First-principles data

Calculations on MoC (P63/mmc) (at 10 GPa) with DFT-PBE yield a DOS near E$_F$ (about ±0.2 eV) of 0.377 states/eV per atom and a mean carrier speed at the Fermi energy of 3.600 10⁵ m/s.